DFT results

Q: What does rev-vdW-DF2 give for the reaction MoH2Cp2* → MoH2(Cp)* + (Cp)* on Mo(110) precovered with 1.7 (Cp) per nm² (supercell area of 1.75 nm²) (remark: the barrier may be far too high, as the path may not begin at the reactant's lowest pose)?
A: The r(Mo···C) of the scissile bond in the transition structure is 2.75 Å, the rigid-slab imaginary frequency at the first-order saddle point, given as a positive number is 72 cm-1, the transition-state net Bader charge of the adsorbate is -1.58 e and the ZPE difference between transition state and initial state is -0.01 eV.